When Os on the B site (Os_B) in hexagonal ZrB2 (zirconium boride) (P6/mmm, hexagonal) is calculated with PBEsol on r²SCAN geometries (remark: not checked against measurements; may not be converged with the cell's size), the solution energy (against bulk Os and bulk B) is 6.68 eV.

When Cu on the Zr site (Cu_Zr) in baddeleyite (zirconium(IV) oxide) (net spin moment: 1 μB for charge 0, 0 μB for charge -1) is calculated with hybrid DFT (HSE06) (remark: the spin is unsure; a lower electronic state was found; from an extrapolated curve; such barriers missed their lab check, and real ones can be far lower), the classical capture barrier from the configuration-coordinate curves (electron capture at charge 0) is 1.71 eV and the Marcus capture barrier (electron capture at charge 0) is 1.48 eV.

We ran r²SCAN+rVV10 on the etch step *NiCl + *Cl → NiCl2(g) (the Ni is an adatom, and takes Cl from the terrace) on Ni(111) with a terrace Cl coverage of 4.8 nm⁻² (cell area 0.83 nm²) (remark: not checked against measurements; another form of the site takes a further ligand with no barrier; the open-shell product is less sure; the saddle may be that of another motion) and found that its overall barrier (largest rise from any state to a later one, desorption included) is 2.82 eV.

We ran ωB97M-V/SMD//B3LYP-D4 on the aqueous cleavage of the Si-O bond of Si(OSiH3)2(O⁻)-OSiH3 (a cluster model of SiO2 in an alkali) by F⁻ (with 3 extra explicit water molecules and 1 M etchant, via an associative route) (remark: this method missed its lab check; continuum solvation is poor at so high a charge) and found that its electronic energy of the reactant complex relative to the separated reactants is -51.2 kJ/mol, its electronic energy of the first transition state relative to the separated reactants (Si-F forms) is -12.9 kJ/mol, its electronic energy of the intermediate relative to the separated reactants (adduct) is -25.1 kJ/mol and its electronic energy of the product complex relative to the separated reactants is -29.5 kJ/mol.

When Cr on the W site (Cr_W) in tetragonal W2N (ditungsten nitride) (I41/amd, tetragonal) is calculated with DFT (r2SCAN) (remark: not checked against measurements; the host's order may not be its lowest; the ideal crystal is unstable in this method), the solution energy (against bulk Cr and bulk W) is -0.56 eV.

When Be on the Ga site neighboring Zn on the Ga site (Be_Ga–Zn_Ga) in GaN (gallium mononitride) (net spin moment: 0 μB for charge 0, 1 μB for charge -1) is calculated with hybrid DFT (HSE06) (remark: one charge is never the lowest (negative U); from an extrapolated curve; such values missed their lab check), the relaxation energy (charge 0, from the geometry of charge -1) is 0.80 eV and the relaxation energy (charge -1, from the geometry of charge 0) is 3.56 eV.

When the gas-phase dissociative ionization e⁻ + As(NH2)(OtBu)2 → As(NH2)(OtBu)⁺ + OtBu + 2 e⁻ is calculated with B2GP-PLYP-D3(BJ)//ωB97X-D3(BJ) (remark: not checked against measurements), the thermochemical threshold energy at 0 K is 9.57 eV.

When amorphous Ta50Si20N30 with one added Bi atom (geometry-optimized from the largest cavities, site average) is calculated with RPBE on r²SCAN geometries (remark: the same calculation in r2SCAN missed its lab check; a learned potential made the glass; an estimate, as the glass settled further at some sites; single hops understate the barrier to diffusion), the solution energy at the easiest hop's saddle (against bulk Bi) is 4.62 eV.

We ran LAK ΔSCF on r²SCAN geometries on an added Si atom (bonded to 1 O at 1.68 Å and 3 N at 1.78 to 1.88 Å; 0.5 Å outside the electrode's outer plane) at Si on Ti's site (0.5 Å outside the electrode's outer plane) in a stack of TiN(001)/m-HfO2(010)/TiN(001) stack (remark: atoms' shifts narrowly missed their lab check; one small model of the interface; the stack has a lower, rebuilt form; the oxide's binding energies are probably too high) and found that its core-level Si 2p binding energy (from the Fermi level, calibrated to one measured line) is 102.06 eV.

We ran DD-PBE0 on HSE06 geometries on Cd on the Al site (Cd_Al) in sapphire (aluminum(III) oxide) (charge 0, spin 1/2, about C1 symmetry, nucleus: O with 3 Al at 1.83 to 1.95 Å and 1 Cd at 2.23 Å, 2.67 Å from the atom with the most spin) and found that its isotropic ¹⁷O hyperfine coupling a is -8.34 MHz, its axial ¹⁷O hyperfine coupling b (A∥ = a + 2b) is -11.2 MHz, its quadrupole coupling eQVzz/h of ¹⁷O is 2.49 MHz and its net spin on the atom (in its Voronoi cell) is 0.061 electrons.

When vacancy-mediated migration of Mn in trigonal Nb2N (niobium subnitride) (P-31m, trigonal) (substitutional on the Nb site, paired with V_Nb) is calculated with RPBE on r²SCAN geometries, the magnetic moment of Mn (at the transition state) is 1.94 μB.

When the reaction Ru(CH2CHCH2)2(cod)* → Ru(CH2CHCH2)(cod)* + CH2CHCH2* on Ru(0001) precovered with 7.5 NH per nm² (1.59 nm² cell, cod: 1,5-cyclooctadiene) is calculated with rev-vdW-DF2 (remark: this method missed its lab check on clean surfaces' barriers; the layer has a lower arrangement that the search missed), the activation barrier from the adsorbed reactant is 1.32 eV and the energy of the transition state relative to the gas-phase reactant is 0.51 eV.

We ran harmonic transition-state theory on optB88-vdW//rev-vdW-DF2 on elimination of one (CH3)3CN ligand from surface-bound Mo((CH3)3CN)2(N(CH3)2)2, leaving Mo((CH3)3CN)(N(CH3)2)2* and (CH3)3CN* on Mo(110) with a 24.0 B/nm² precoverage (A = 1.75 nm²) (remark: the same calculation in rev-vdW-DF2 missed its lab check on clean surfaces' barriers; the saddle has no imaginary mode on a rigid slab; the surface itself rearranges; the search may have missed a lower arrangement of the layer; DFT didn't follow the whole path; may be too fast, as any rise to the separated fragments isn't counted) and found that its log10 of the forward rate constant in s⁻¹ (200 °C) is 0.6, its log10 of the forward rate constant in s⁻¹ (300 °C) is 2.9, its log10 of the forward rate constant in s⁻¹ (400 °C) is 4.5 and its log10 of the reaction probability per collision from the gas (300 °C) is 0.0.

We ran ωB97X-D3(BJ) on gaseous MgCp(OSiMe3)⁺ (doublet, rearranged, cation of: (cyclopentadienyl)(trimethylsiloxo)magnesium) and found that its Mg-O distance is 1.815 Å.

When the fifth transition state in the aqueous cleavage of the Si-O bond of Si(NH2)3-OSiH3 (a cluster model of silicon oxynitride) by HF with HCl (3 further explicit waters, etchant at 1 mol/L, its parts already together, associative path; at this point: Si-O breaks) is calculated with B3LYP-D4/C-PCM, the Si-O distance (bond to the leaving group) is 2.357 Å and the magnitude of the imaginary frequency is 69 cm-1.

We ran TASK on r²SCAN+rVV10 geometries on an orthorhombic (Pca2_1) Hf0.5Zr0.5O2(001) ferroelectric capacitor with Mo(110) electrodes at zero bias (8-cation-layer film, cation-ordered, strained bcc Mo electrodes matching the film, abrupt single domain, cubic fluorite taken as zero polarization, Ti in place of Mo in the top electrode's first plane, the top interface at the head of P) (remark: not checked against measurements; a band edge is near the Fermi level in r2SCAN+rVV10, so carriers may spill into the film; electrons in the film probably pin an interface's barrier) and found that its shift of the top interface's electron barrier from the unmodified interface's is -1.40 eV.

We ran transition-state theory on HSE06-D3(BJ)//r²SCAN+rVV10 with a ωB97M-V cluster correction on the etch step (*Ge)SiF3 + HF(g) → *GeH + SiF4(g) (HF breaking the last Si-Ge back bond) on (111)-oriented germanium in which every top surface atom carries one H atom (in-plane cell area of 1.25 nm²) (remark: r2SCAN+rVV10 missed its lab check on barriers) and found that its log10 of the rate of crossing the barrier in s⁻¹ (from the gas at 1 Torr, per free site, 25 °C) is -20.5, its log10 of the rate of crossing the barrier in s⁻¹ (from the gas at 1 Torr, per free site, 250 °C) is -10.7, its log10 of the rate of crossing the barrier in s⁻¹ (from the gas at 1 Torr, per free site, 600 °C) is -5.3, its log10 of the rate constant of crossing the barrier in s⁻¹ (from the adsorbed state, 25 °C) is -14.1 and its log10 of the rate constant of crossing the barrier in s⁻¹ (from the adsorbed state, 250 °C) is -3.2.

We ran optB88-vdW//rev-vdW-DF2 on HCHO(ads) → HCO(ads) + H(ads) on Al/Cu-terminated η2-CuAl(001) in the b < c < a axis setting (remark: the same calculation in rev-vdW-DF2 missed its lab check) and found that its activation barrier from the adsorbed reactant is 0.83 eV and its energy of the transition state relative to the gas-phase reactant is -1.48 eV.

We ran HSE06-D3(BJ)//r²SCAN+rVV10 on the reaction Br* + H* → HBr(g) (recombinative desorption) at two bonded surface atoms (C-Br and C-H) on diamond (110) face with all other surface sites capped by H atoms (surface supercell of 1.07 nm²) (remark: not checked against measurements; the surface rearranged as it relaxed) and found that its reaction energy (to the separated products) is 2.65 eV.

We ran transition-state theory on HSE06-D3(BJ)//r²SCAN+rVV10 on the ligand transfer F* + WCl6 → Cl* + WFCl5, which hands Cl to a top Si atom (originally bonded to 3 O and 1 F) on crystalline SiO2 in the α-cristobalite form, (101) face, with 4.9 F atoms/nm² (cell area 1.63 nm²) (remark: r2SCAN+rVV10 missed its lab check on barriers) and found that its log10 of the rate of crossing the barrier in s⁻¹ (from the gas at 1 Torr, per free site, 150 °C) is -17.3, its log10 of the rate of crossing the barrier in s⁻¹ (from the gas at 1 Torr, per free site, 250 °C) is -14.0, its log10 of the rate of crossing the barrier in s⁻¹ (from the gas at 1 Torr, per free site, 350 °C) is -11.7, its log10 of the rate constant of crossing the barrier in s⁻¹ (from the adsorbed state, 150 °C) is -11.5, its log10 of the rate constant of crossing the barrier in s⁻¹ (from the adsorbed state, 250 °C) is -7.1 and its log10 of the rate constant of crossing the barrier in s⁻¹ (from the adsorbed state, 350 °C) is -4.1.

When a Si dangling bond (backed by three Si, a centre of the Pb family) near the interface of SiO2 on strained Si0.75Ge0.25(110), lattice-matched in-plane to Si (0.9 Å into the Si0.75Ge0.25 from interface 1, total charge 0, reaction: Si-H → bare Si + H on a nearby anion) is calculated with RPBE (remark: one path at one site in one model; the same calculation in HSE06 missed its lab check), the forward barrier is 1.86 eV.

We ran hybrid DFT (HSE06) on Ba on Hf's site next to W on Hf's site in monoclinic HfO2 (P21/c) (in its lowest form at each charge) (remark: the supercell may bias an open shell's anisotropy; it may have changed its form; not checked against measurements) and found that its change in formation energy at -2% biaxial strain in the (001) plane (charge -2, Fermi level at the valence band top) is 664 meV.

We ran DFT (r2SCAN) on an O atom (bonded to 1 In and 3 Zn; 3.88 Å from the defect) at interstitial H (charge -1; as H on metal; nearest metals Ga at 1.8 Å, In at 1.9 Å, Ga at 2.6 Å, In at 2.8 Å and Zn at 3.5 Å) in non-crystalline InGaZnO4 formed by cooling at 3 kelvin per picosecond (remark: not checked against measurements; a learned potential made the glass; usually not the lowest form at this charge; includes a lasting rearrangement of the glass; without the cell's charged background, about 0.2 eV higher per unit of positive charge; with the core hole its sign may differ) and found that its initial-state O 1s binding-energy shift (relative to its element's mean in the defect-free film) is -0.10 eV and its initial-state O 1s binding-energy shift (relative to the same atom without the defect) is -0.03 eV.

When iridium incorporated at one Si lattice site 1.9 Å beneath the TaSi2(10-12) surface (Si-terminated) is calculated with RPBE on rescaled rev-vdW-DF2 geometries (remark: the same calculation in rev-vdW-DF2 missed its lab check on pure metals), the substitution energy (Ir taken from solid Ir, Si returned to solid Si) is 0.63 eV and the segregation energy (from the like site 4.2 Å deep, negative if this site is favored) is -0.52 eV.